Calculated properties

At the CHGNet 0.3.0 (machine-learned potential) level, CoPd3 (P4/mmm) (ε_biax = +2% in the (001) plane, all other strains zero) shows a lowest optical phonon at the zone centre (negative if imaginary) of 68.92 cm⁻¹.